DFT results

[PBEsol] Ni2MoHfSi8 in P2/m, no. 10: volume = 14.7 Å³/atom